Computed values

Ti2Hf3S2Se8 (P3m1, No. 156), V_{Hf}^0 defect (site 3 of 3), 45 atoms per supercell, pure elements as reference
functional: DFT (r2SCAN)
remark: doubtful: it includes the strain energy of another functional's geometry
defect formation energy: 7.91 eV

SrTl2SnCl6 (R3), neutral Sr-on-Tl antisite (site 2 of 2), 30-atom cell, from the pure elements
functional: DFT (r2SCAN)
defect formation energy: -2.93 eV

AlGa5As2Sb4 (Cm, No. 8), V_{Ga}^0 defect (site 5 of 5), 36 atoms per supercell, pure elements as reference
functional: DFT-LDA
remark: doubtful: it includes the strain energy of another functional's geometry
defect formation energy: 1.99 eV

Pt3HfSe6Te2 (P3m1, No. 156), Pt_{Te}^0 defect (site 1 of 2), 36 atoms per supercell, pure elements as reference
functional: HSE06+D3(BJ)
remark: doubtful: it includes the strain energy of another functional's geometry
defect formation energy: 1.96 eV

ordered Mg0.5Zn0.5Pd (P4/mmm, No. 123), Pd_{Zn}^0 defect, 32 atoms per supercell, pure elements as reference
functional: MACE-MPA-0 (machine-learned potential)
remark: doubtful: it relaxed to a cell whose proportions differ from the given one's by over 8%
defect formation energy: 0.72 eV

Cu3NiPd4 (P4/mmm, No. 123), Cu_{Pd}^0 defect, 32 atoms per supercell, pure elements as reference
functional: r2SCAN+rVV10
defect formation energy: 0.07 eV

W3TaSe7Te (P3m1, No. 156), V_{W}^0 defect (site 3 of 3), 48 atoms per supercell, pure elements as reference
functional: rVV10
defect formation energy: 4.02 eV

Zr4ScN (P-1, No. 2), V_{N}^0 defect, 36 atoms per supercell, pure elements as reference
functional: r2SCAN+SOC
remark: doubtful: it includes the strain energy of another functional's geometry
defect formation energy: 4.03 eV

ReCl2Br2 (Immm, No. 71), Br_{i}^0 defect, 30 atoms per supercell, pure elements as reference
functional: HSE06+D3(BJ)
remark: doubtful: it includes the strain energy of another functional's geometry
defect formation energy: 2.11 eV

Fe9HfSc2 (R-3m, No. 166), V_{Fe}^0 defect (site 2 of 3), 36 atoms per supercell, pure elements as reference
functional: DFT (PBEsol)
defect formation energy: 1.91 eV

CuMg2Ca2P3 (P6_3/mmc, No. 194), P_{Cu}^0 defect, 48 atoms per supercell, pure elements as reference
functional: PBEsol+D3(BJ)
remark: doubtful: it includes the strain energy of another functional's geometry
defect formation energy: 0.84 eV

Zr6AuBi2 (P31m), neutral Au-on-Zr antisite (11-fold site), 27-atom cell, from the pure elements
functional: hybrid DFT (HSE06)
remark: doubtful: it includes the strain energy of another functional's geometry
defect formation energy: 1.58 eV

InPd2Hf (P4/mmm, No. 123), V_{Hf}^0 defect, 32 atoms per supercell, pure elements as reference
functional: DFT (PBEsol)
defect formation energy: 2.70 eV

Ga2AgSc2 (P4/mbm, No. 127), H_{i}^0 defect, 30 atoms per supercell, pure elements as reference
functional: r2SCAN+D3(BJ)
defect formation energy: -0.46 eV

Cr5B2Ge (I4/mcm, No. 140), C_{i}^0 defect, 32 atoms per supercell, pure elements as reference
functional: DFT (PBEsol)
defect formation energy: 1.71 eV

NiPd2 (I4/mmm, No. 139), V_{Pd}^0 defect, supercell size: 27 atoms, chemical potential limit: Pd-rich
functional: DFT (PBEsol)
defect formation energy: 1.71 eV